Calculated properties

HSE gives N replacing Te (N(Te)) in MgZnTe2 (I-42d, No. 122) a (0/-) CTL above the VBM of 0.11 eV and a (0/-) CTL below the CBM of 2.68 eV. r2SCAN with HSE06 band edges gives a Zn monovacancy (V(Zn)) in zinc orthosilicate phase III a FWHM at room temperature of the luminescence from electron capture by a centre of charge -1 of 0.74 eV. r²SCAN gives melilite-type Sr2ZnGe2OS6(1 0 0) (terminated by S over Sr) a displacement of surface sulfur atoms away from the middle of the slab of -0.11 angstrom. r²SCAN gives Ba(ClO4)2·3H2O(10-12) (P6_3/m, No. 176) (terminated by O (out of OH2) over OH (out of ClO3H), ClO2 (out of ClO3H), O, 2 O, 2 H (out of OH2) and Cl) a filled surface-state level above E_v of 0.62 eV and a direction-averaged surface stress (tensile positive) of 0.3 N/m. r²SCAN gives the (100) surface of PtSnSe (Pca21) (ending in SnSe over 2 Pt) a calculated surface gap of 0.00 eV. r²SCAN gives Ca2MgAl2Si3O12(0 1 0) (P-1, No. 2) (terminated by 2 O over MgAlO2) a filled surface-state level above E_v of 0.56 eV, a surface LUMO depth below the bulk conduction band minimum of 0.63 eV and a direction-averaged surface stress (tensile positive) of 1.2 N/m. HSE predicts that P replacing Si next to a H interstitial (P(Si)–H(i)) in hafnium(IV) silicate (I4_1/amd, No. 141) (remark: some electrons of P_Si–H_i(-4) may be the host's own) has a (2-/4-) CTL above the VBM of 6.62 eV and a (2-/4-) CTL below the CBM of 0.62 eV. DD-RSH-CAM predicts that S on P's site in BaAu2P4 (Fddd) has a (+/0) CTL above the VBM of 0.64 eV and a (+/0) CTL below the CBM of 0.01 eV. DD-RSH-CAM gives Li replacing Mg (Li(Mg)) in Mg2OSe (Pmmn, No. 59) (site 2a at 0.25 0.25 0.17) a (0/-) CTL above the VBM of 0.05 eV and a (0/-) CTL below the CBM of 4.23 eV. r2SCAN with HSE06 band edges predicts that interstitial H in 2-MnP4 (P-1) (in the growth that favours it most) has an E_form (E_F at midgap) of 1.49 eV. r²SCAN predicts that a randomly mixed alloy of AlGaN (Al content 63.3%) (P6_3mc, No. 186) has an atomic volume of 10.8 Å³ per atom. r²SCAN predicts that the (10-10) surface of TaNiP8 (P-31c) (ending in TaP4 over 2 P) has a direction-averaged surface stress (tensile positive) of 0.9 N/m. r²SCAN predicts that the (001) surface of GeV2O6 (P-1) (ending in O over V) has a V magnetic moment (topmost sites, within atomic spheres) of 0.72 μB. r²SCAN gives a neutral Sr monovacancy (V(Sr)) in Sr2P2S6 (P2_1/c, No. 14) (Sr-rich) an energy of formation of 8.24 eV. HSE predicts that Ti replacing Zr next to a Zr monovacancy (Ti(Zr)–V(Zr)) in monoclinic zirconium(IV) oxide (remark: the host may rearrange around Ti_Zr–v_Zr(0); Ti_Zr–v_Zr can rearrange into a lower defect) has a spin magnetic moment in the 0 charge state of 0 μB. r2SCAN+U predicts that RbBaMnO4(2 1 0) (Pnma, No. 62) (terminated by O over O) has a filled surface-state level above E_v of 0.31 eV and a direction-averaged surface stress (tensile positive) of 0.2 N/m.